reaction Ta((CH3)3CN)* → Ta(CH3C(CH2)(CH3)N)* + H* on N-terminated ε-TaN(10-11) by harmonic transition-state theory on rev-vdW-DF2 (remark: this method missed its lab check on barriers) => log10(k$_{1}$/s⁻¹), forward step, T = 200 °C 10.5, log10(k$_{1}$/s⁻¹), forward step, T = 300 °C 10.9, log10(k$_{1}$/s⁻¹), forward step, T = 400 °C 11.1, log10(k$_{rev}$/s⁻¹) at 300 °C, per site at unit coverages 1.9
a-SiO_x with x = 1.75 (simulation cell: Si$_{40}$O$_{70}$), reaction Si-O + HF → Si-F + H-O of one molecule with one Si-O bond, one bond chosen as representative, 1.62 Å long, coordination 4 O at the attacked Si and 2 Si at the leaving O, angle at that O 125° by r2SCAN+rVV10 (remark: the glass is a bond-switching model) => zero-point energy correction to the pre-reaction complex energy (relative to the free gas and the empty glass) 0.07 eV
aqueous reaction H2SO4 + Al(OH)2(NHAl(OH)2(H2O))(H2O) → S(O)2(OH)(OAl(OH)2(H2O)) + Al(OH)2(NH2)(H2O), 1 molar in pure water, molecules treated as undissociated, explicit solvent omitted by DLPNO-CCSD(T)/CBS//B3LYP-D4 plus ωB97M-V/SMD solvation (remark: checked against only a few measurements) => G(products) − G(reactants) at 25 °C -93.6 kJ mol⁻¹
borosilicate glass (Si$_{30}$B$_{8}$O$_{72}$ model, Si:B = 15:4), reaction B-O + H2O → B-OH + H-O of one molecule with one B-O bond, at one 1.37 Å bond picked for a low product, with the attacked B bonded to 3 O, and the leaving O to 2 B at an angle of 130° to the bond, with the molecule beside it, before it reacts by r2SCAN+rVV10 (remark: the glass is a bond-switching model) => Bader charge on the attacked B atom 2.45 e, Bader effective charge of the departing O atom -1.63 e, Bader charge on the O atom of the molecule -1.29 e, Bader effective charge of the H atom that undergoes transfer 0.65 e
gaseous TiCl3(OPh), name: trichloro(phenoxo)titanium by ωB97X-D3(BJ) => Ti Hirshfeld charge 0.49 e, Hirshfeld partial charge on each chlorine atom -0.14 e, Hirshfeld charge on the phenoxo ligand -0.06 e
the gas-phase ion-pair formation e⁻ + CH2Br → CHBr⁺ + H⁻ + e⁻ by PBE0-D3(BJ)//ωB97X-D3(BJ) (remark: not checked against measurements) => thermodynamic threshold (T = 0 K) 12.76 eV
(0001)-oriented β-Si$_{3}$N$_{4}$ with 6.0 NH$_{2}$ and 6.0 NH surface species per nm², band of the bend of NH bonded to Mo and N (mixed with the rock of NH2 bonded to N; the higher in wavenumber of 2 such; one mode per cell) at the reacting site after the step N-MoF5* + N2H4 → N-MoF4(NHNH2)* + HF (earlier: MoF6 binds at N-H and loses F as HF; one surface proton had also moved), cell area 1.5 nm² by rev-vdW-DF2 (remark: not checked against measurements; the product may have lower forms) => IR band intensity per simulation cell (electric field along the surface normal) 0.3 km/mol
InGaZnO4 (R3m) with Ta on 11.1% of the Ga sites (1.4×10²¹ cm⁻³), crystal with Ga and Zn in separate layers, periodic array of neutral dopants, at the undoped r2SCAN lattice, no spin-orbit coupling by HSE06 on r2SCAN geometries (remark: not checked against measurements) => root-mean-square matrix element for electron scattering by dopants, multiplied by the cell volume, at wavevector transfer 0.73 Å⁻¹ and 1.51 eV from the band edge 57 eV Å³
appearance of Br⁺ from gaseous RuOBr$_{2}$ under electron impact (co-products: RuOBr + 2 e⁻) by CCSD(T)//ωB97X-D3(BJ) (remark: not checked against measurements; some of this molecule's thresholds have a large triples correction; a ground state's spin is unsure; spin-contaminated) => thermodynamic threshold (T = 0 K) 14.78 eV
BuOH adsorbed on hydroxylated monoclinic ZrO2(-111), with 4.5 bridging OH per nm², coverage 0.75 per nm², intact by r2SCAN+rVV10 (remark: a bond of the surface opens) => deformation energy of the substrate 0.72 eV, distortion energy of the adsorbate, E$_{dist}$,ads 0.25 eV, interaction energy (E$_{int}$) of the distorted fragments, adsorbate and surface -2.50 eV, E$_{ads}$,nl (nonlocal dispersion part of the adsorption energy) -0.37 eV
InGaZnO$_{4}$ quenched into the amorphous state at 3 K ps⁻¹, Zn atom (neighbours O at 2.02, 2.06, 2.07 and 2.12 Å; H at 1.72 Å; nearest metal Zn at 2.82 Å; 1.72 Å from the defect) at an O vacancy holding one H (charge +1; as H on metal; the missing O was bonded to 2 Ga and 1 Zn; nearest metals Ga at 1.8 Å, Ga at 2.0 Å, Zn at 2.7 Å, Zn at 2.9 Å and Zn at 3.2 Å) by LAK ΔSCF on r2SCAN geometries (remark: not checked against measurements; a learned potential made the glass; without the cell's charged background, about 0.2 eV higher per unit of positive charge) => Zn 2p core-level shift (CLS) from the mean Zn binding energy in the pristine film -0.12 eV
the reaction cyclo[CH(SiCl2)CHCHCHCH]* → (Cp)* + SiCl2* on Si-terminated PtSi(011) (axes b < a < c) by harmonic transition-state theory on optB88-vdW//rev-vdW-DF2 (remark: the same calculation in rev-vdW-DF2 missed its lab check on barriers) => log10(k$_{1}$/s⁻¹), forward step, T = 200 °C -1.6, log10(k$_{1}$/s⁻¹), forward step, T = 300 °C 1.0, log10(k$_{1}$/s⁻¹), forward step, T = 400 °C 2.9, log10(k$_{rev}$/s⁻¹) at 300 °C, per site at unit coverages 6.1
an intermediate of the gas-phase ligand exchange BF3 + AlCl3 → BClF2 + AlCl2F, singlet, with both the old and the new bonds by r2SCAN-D4//ωB97X-D3(BJ) (remark: not checked against measurements) => enthalpy change from the free reactants at 298 K -44.5 kJ mol⁻¹
a-SiO_x with x = 1.5 (simulation cell: Si$_{44}$O$_{66}$), reaction Si-Si + NH3 → Si-NH2 + H-Si of one molecule with one Si-Si bond, at one 2.42 Å bond picked for a low transition state, with the attacked Si bonded to 2 O and 2 Si, and the leaving Si to 2 O and 2 Si at angles of 101°, 105° and 125° to the bond, at the transition state by r2SCAN+rVV10 (remark: the glass is a bond-switching model; the search may have missed a lower form) => Bader charge on the attacked Si atom 2.05 e, Bader effective charge of the departing Si atom 1.47 e, Bader charge on the N atom of the molecule -1.50 e, Bader effective charge of the H atom that undergoes transfer 0.42 e
aqueous [Ru(C2H7NO)(H2O)4]²⁺, octahedral, singlet, ligand bound by 1 alcohol OH and 1 amine N, protonated at coordinated alcohol O; ligand, in any protonation state: ethanolamine by B3LYP-D4/C-PCM with no outer waters => highest harmonic frequency 3812 cm⁻¹
non-crystalline SrTiO$_{3}$, reaction Sr-O + H2O → Sr-OH + H-O of one molecule with one Sr-O bond, for cleavage of one typical Sr–O bond of length 2.65 Å, Sr center bound to 7 O, departing O bound to 1 Ti and 3 Sr, angles at O of 101°, 116° and 125° to the bond by PBE0-D3(BJ) on r2SCAN+rVV10 geometries (remark: the same calculation in r2SCAN+rVV10 missed its lab check on reaction energies; a learned potential made the glass; other bonds change too; the search is unsure in glasses with a metal) => product-state energy with the free molecule plus empty glass as the zero of energy (negative = more stable) -0.43 eV